Computed values

According to r2SCAN+rVV10, monoclinic CeK<sub>3</sub>La<sub>2</sub>S<sub>6</sub> in C2/m has a mean Bader basin volume V<sub>Bader</sub> of K of 21.4 Å^3, a mean Bader basin volume V<sub>Bader</sub> of La of 21.4 Å^3, a mean Bader basin volume V<sub>Bader</sub> of Ce of 20.7 Å^3 and a mean Bader basin volume V<sub>Bader</sub> of S of 35.6 Å^3.
According to r²SCAN, tetragonal Sc<sub>4</sub>Zr<sub>5</sub> in I4/mmm has a mean Bader basin volume V<sub>Bader</sub> of Sc of 16.1 Å^3 and a mean Bader basin volume V<sub>Bader</sub> of Zr of 30.0 Å^3.
According to r2SCAN+rVV10, triclinic At<sub>2</sub>O<sub>15</sub>S<sub>4</sub> in P1 has a mean Bader basin volume V<sub>Bader</sub> of S of 3.8 Å^3, a mean Bader basin volume V<sub>Bader</sub> of At of 24.9 Å^3 and a mean Bader basin volume V<sub>Bader</sub> of O of 15.6 Å^3.
According to r²SCAN, cubic B<sub>6</sub>Hf<sub>3</sub>Ni<sub>20</sub> in Fm-3m has a mean Bader basin volume V<sub>Bader</sub> of Hf of 11.8 Å^3, a mean Bader basin volume V<sub>Bader</sub> of Ni of 10.8 Å^3 and a mean Bader basin volume V<sub>Bader</sub> of B of 7.5 Å^3.
According to r²SCAN, monoclinic CdO<sub>6</sub>RhSr<sub>2</sub> in P2<sub>1</sub>/c has a mean Bader basin volume V<sub>Bader</sub> of Sr of 16.1 Å^3, a mean Bader basin volume V<sub>Bader</sub> of Cd of 13.4 Å^3, a mean Bader basin volume V<sub>Bader</sub> of Rh of 9.6 Å^3 and a mean Bader basin volume V<sub>Bader</sub> of O of 13.2 Å^3.
According to r²SCAN, orthorhombic Al<sub>2</sub>ScZn in Ama2 has a mean Bader basin volume V<sub>Bader</sub> of Sc of 11.6 Å^3, a mean Bader basin volume V<sub>Bader</sub> of Zn of 18.9 Å^3 and a mean Bader basin volume V<sub>Bader</sub> of Al of 18.3 Å^3.
According to r²SCAN, monoclinic Ca<sub>4</sub>FNa<sub>2</sub>NbO<sub>17</sub>Si<sub>4</sub>Zr in P2<sub>1</sub> has a mean Bader basin volume V<sub>Bader</sub> of F of 16.1 Å^3.
At the r²SCAN level, ScHfPt4Al2 in P-6m2 shows a mean Bader basin volume V<sub>Bader</sub> of Sc of 10.3 Å^3, a mean Bader basin volume V<sub>Bader</sub> of Hf of 13.0 Å^3, a mean Bader basin volume V<sub>Bader</sub> of Pt of 24.9 Å^3 and a mean Bader basin volume V<sub>Bader</sub> of Al of 6.3 Å^3.